1. m-HfO2, oxygen vacancy next to hafnium-site niobium, on O bonded to 3 Hf at 2.08 Å on average, magnetization 0 μB per cell at charge +3 and 1 μB per cell at charge +2: DFT-r2SCAN (remark: the pair isn't bound at some charges; such values missed their lab check) emission width at 0 K (electron capture at charge +3) 0.50 eV
2. diamond cubic Si, bismuth–vacancy pair (E center), μ_tot(q = 0) = 1 μB, μ_tot(q = -1) = 2 μB: HISS (remark: the spin is unsure; may be a broken-symmetry spin state; such values missed their lab check) emission width at 0 K (electron capture at charge 0) 0.10 eV, emission width at 0 K (hole capture at charge -1) 0.12 eV
3. β-Si3N4 (P63/m, hexagonal), nitrogen-site antimony, on N bonded to 3 Si at 1.74 Å on average, magnetization 1 μB per cell at charge +1 and 0 μB per cell at charge 0: HISS (remark: it has rearranged away from the named sites; one charge is never the lowest (negative U); such values missed their lab check) emission width at 0 K (electron capture at charge +1) 0.58 eV, emission width at 0 K (hole capture at charge 0) 0.55 eV
4. 4H-SiC (P63mc), interstitial Co, net spin 1 μB at charge 0 and 0 μB at charge -1: DFT-HSE06 (remark: one charge is never the lowest (negative U); such values missed their lab check) emission width at 0 K (electron capture at charge 0) 0.36 eV, emission width at 0 K (hole capture at charge -1) 0.38 eV